trigonal Nb$_{3}$TiC$_{2}$Ge$_{2}$ (P3m1), (11$\bar{2}$0) facet, d$_{slab}$ = 6.3 Å by r²SCAN+SOC → E$_{vac}$ − E$_{F}$ 4.00 eV
SrCa4Au2, (001) film, about 8 Å thick (on the ordered crystal's own axes), with Ba for the outermost Ca by hybrid DFT (HSE06) (remark: doubtful: this k-mesh is coarse for a metal) → E$_{vac}$ − E$_{F}$ 2.17 eV
orthorhombic Ag$_{7}$Al$_{3}$ (Pmm2), (110) facet, d$_{slab}$ = 4.7 Å by DFT (PBEsol) → E$_{vac}$ − E$_{F}$ 4.51 eV
LaRh2P2 (I4/mmm), (100) surface, 4.1 Å film by r²SCAN+SOC → E$_{vac}$ − E$_{F}$ 3.97 eV
tetragonal LaCuAlSi$_{2}$ (I$\bar{4}$m2), (100) facet, d$_{slab}$ = 4.1 Å by HSEsol → E$_{vac}$ − E$_{F}$ 3.91 eV
monoclinic Y$_{6}$GaTe$_{5}$ (C2/m), (010) facet, d$_{slab}$ = 19.2 Å by DFT (r2SCAN) → E$_{vac}$ − E$_{F}$ 2.88 eV
rhombohedral Ti$_{2}$InN (R$\bar{3}$m), (11$\bar{2}$0) facet, d$_{slab}$ = 7.7 Å by DFT-LDA → E$_{vac}$ − E$_{F}$ 3.51 eV
SrCu$_{3}$, slab cut parallel to the (11$\bar{2}$0) plane, thickness of about 10 Å, with substitution of the outermost Cu by Ag by hybrid DFT (HSE06) → E$_{vac}$ − E$_{F}$ 3.25 eV
tetragonal Hf$_{2}$ZnIn (P4/mmm), (110) facet, d$_{slab}$ = 8.5 Å by DFT (PBEsol) → E$_{vac}$ − E$_{F}$ 3.98 eV
trigonal Pt$_{7}$Ni$_{2}$ (P$\bar{3}$1m), (11$\bar{2}$0) facet, d$_{slab}$ = 4.7 Å by DFT (r2SCAN) → E$_{vac}$ − E$_{F}$ 5.61 eV
cubic MnRuCoGa (F$\bar{4}$3m), (110) facet, d$_{slab}$ = 8.2 Å by DFT (r2SCAN) → E$_{vac}$ − E$_{F}$ 4.60 eV
monoclinic Ca$_{3}$Au$_{9}$Sn$_{2}$ (C2/m), (001) facet, d$_{slab}$ = 13.4 Å by DFT (r2SCAN) → E$_{vac}$ − E$_{F}$ 3.65 eV
cubic HfGe (Fm$\bar{3}$m), (001) facet, d$_{slab}$ = 5.4 Å by DFT (PBEsol) (remark: doubtful) → E$_{vac}$ − E$_{F}$ 4.55 eV
MnAlB (C2/m), (010) surface, 8.7 Å film by DFT (PBEsol) → E$_{vac}$ − E$_{F}$ 4.53 eV
tetragonal TiZnBi (I4/mmm), (001) facet, d$_{slab}$ = 13.7 Å by DFT-LDA → E$_{vac}$ − E$_{F}$ 4.26 eV
NbNi2Sn, (110) film, about 11 Å thick, with Pb for the outermost Sn by BEEF-vdW → E$_{vac}$ − E$_{F}$ 4.50 eV
Cu5In (P-62m), (10-10) surface, 7.9 Å film by DFT (PBEsol) → E$_{vac}$ − E$_{F}$ 4.60 eV
orthorhombic Ti$_{4}$Ni$_{2}$P$_{3}$ (Amm2), (010) facet, d$_{slab}$ = 5.4 Å by DFT (PBEsol) → E$_{vac}$ − E$_{F}$ 3.80 eV
orthorhombic Ba$_{3}$Ga$_{2}$Ge$_{2}$ (Immm), (010) facet, d$_{slab}$ = 12.4 Å by r²SCAN+SOC → E$_{vac}$ − E$_{F}$ 3.24 eV
hexagonal CaCu$_{2}$Si (P6$_{3}$/mmc), (10$\bar{1}$0) facet, d$_{slab}$ = 3.5 Å by hybrid DFT (HSE06) (remark: doubtful) → E$_{vac}$ − E$_{F}$ 3.12 eV
orthorhombic Mg$_{5}$In (Amm2), (100) facet, d$_{slab}$ = 4.8 Å by DFT (r2SCAN) → E$_{vac}$ − E$_{F}$ 3.77 eV
Ti3W (Cmcm), (001) surface, 4.4 Å film by HSE12s → E$_{vac}$ − E$_{F}$ 4.10 eV
tetragonal Fe$_{7}$Si (I4/mmm), (100) facet, d$_{slab}$ = 5.9 Å by DFT (PBEsol) → E$_{vac}$ − E$_{F}$ 4.99 eV
SrIrIn2 (Cmcm), (001) surface, 8.0 Å film by hybrid DFT (HSE06) → E$_{vac}$ − E$_{F}$ 3.67 eV